Simulation summary

1. Ta2WMoO11 (space group R3m), sheet, 2 layers: r2SCAN+rVV10 (remark: doubtful) VBM depth below vacuum 9.30 eV
2. InCdTiCl6 (indium cadmium titanium chloride) (space group P312), (11-20) facet, 13.2-Å-thick slab: HSEsol VBM depth below vacuum 6.61 eV
3. In6HgTe4 (space group P-1), (110) surface, 8.1 Å film: HSE06 (remark: doubtful: this k-mesh is coarse for a metal) VBM depth below vacuum 4.78 eV
4. ordered YAs0.5Sb0.5 (space group P6_3/mmc), (11-20) facet, 8.3-Å-thick slab: HSEsol (remark: doubtful: this k-mesh is coarse for a metal) VBM depth below vacuum 4.19 eV
5. GaVO4 (gallium vanadate) (space group Cmcm), (1 1 0) facet, 13.8-Å-thick slab: HSE03 VBM depth below vacuum 4.88 eV
6. BiSbTe3 (space group P21/m), sheet, 1 layer: r2SCAN+D3(BJ) VBM depth below vacuum 5.31 eV
7. HBiSe2O6 (space group Cc), atomically thin sheet, 1-layer: LDA (remark: doubtful) VBM depth below vacuum 6.48 eV
8. Y2Se3 (yttrium(III) selenide) (space group C2/c), (0 1 0) facet, 18.0-Å-thick slab: HSE06 VBM depth below vacuum 5.92 eV
9. Ga4BP4Sb, (11-20) film, about 8 Å thick (on the ordered crystal's own axes), with N for the outermost P: HISS VBM depth below vacuum 4.94 eV
10. CuCd2InSe4 (space group Cm), (010) surface, 10.5 Å film: r2SCAN VBM depth below vacuum 5.01 eV
11. Ba2PI (space group R-3m), (11-20) facet, 4.7-Å-thick slab: HSE06 VBM depth below vacuum 3.47 eV
12. InGa2Te4 (indium gallium telluride) (space group I-42m), (1 0 1) facet, 10.9-Å-thick slab: r2SCAN VBM depth below vacuum 5.01 eV
13. CaAg2S2 (calcium silver sulfide) (space group P-3m1), (10-11) facet, 9.5-Å-thick slab: PBEsol VBM depth below vacuum 4.70 eV
14. Sr5N2S2 (space group C2/m), (0 1 0) facet, 7.3-Å-thick slab: LDA VBM depth below vacuum 2.43 eV
15. ZnSiO3 (zinc metasilicate) (space group Pnc2), (0 1 0) facet, 10.8-Å-thick slab: r2SCAN+D3(BJ)-ATM VBM depth below vacuum 7.03 eV
16. NaErCl4 (sodium erbium chloride) (space group P2/c), (0 0 1) facet, 10.2-Å-thick slab: PBEsol VBM depth below vacuum 7.35 eV